DFT results

4H-SiC, Cl_C-B_C complex, 4H polytype, charge -1, spin 1/2, on the hexagonal site of C and the quasi-cubic site of C, about C1 symmetry, nucleus: Si with 4 C at 1.89 to 1.90 Å and 1 Si at 2.64 Å, 2.64 Å from the atom with the most spin | hybrid DFT (HSE06) (remark: the isotropic part lacks core polarization) | ²⁹Si a_iso -12.8 MHz | axial spin-dipolar term b of the ²⁹Si A-tensor (A∥ = a_iso + 2b) -1.39 MHz